Crystal; Space group; Case; Theory; Remark; Result
AgBiAsI(11-20) slab; R3m; 8.3 Å film; DFT (PBE); doubtful: the cells may differ in a second way, such as a distortion that only some of them made, so their differences needn't come from the stated change; "average nearest-neighbor distance ⟨d_NN⟩ 2.664 angstrom; slab thickness d between the centres of the outermost atoms 7.918 angstrom; minimum nearest-neighbour distance 2.527 angstrom"
W2Se3Te; C2/m; two-dimensional crystal, 1 layer; rev-vdW-DF2; -; "average nearest-neighbor distance ⟨d_NN⟩ 2.574 angstrom; thickness between the outermost atoms 3.582 angstrom; length of lattice vector a 3.358 angstrom; b-axis lattice constant 5.803 angstrom"
CdZnO2; R3m; (11-20) surface, 8.4 Å film; DFT (PBEsol); -; "average nearest-neighbor distance ⟨d_NN⟩ 1.975 angstrom; slab thickness d between the centres of the outermost atoms 7.158 angstrom; minimum nearest-neighbour distance 1.858 angstrom"
CoFe(11-20) slab; P-6m2; 8.6 Å film; DFT (PBE); doubtful; "average nearest-neighbor distance ⟨d_NN⟩ 2.355 angstrom; slab thickness d between the centres of the outermost atoms 7.202 angstrom; minimum nearest-neighbour distance 2.305 angstrom"